Calculated properties

* Ge (P63/mmc): PBEsol (remark: without LO-TO splitting) ω_max(Γ) 118 cm^-1; vs lab value: Ge (diamond type, Fd-3m): highest zone-centre phonon 301 cm⁻¹ (Raman scattering)